Within HISS, Ti on Ga's site with added H near the interface of amorphous HfO2 on amorphous InGa3Zn2O8 (3.0 Å into the amorphous InGa3Zn2O8 from interface 1) (remark: one site in one model; shallow levels aren't counted; includes a wider rearrangement of the stack) is found to have a most stable charge state over the full EF range of the a-InGa₃Zn₂O₈ bandgap of 2 e.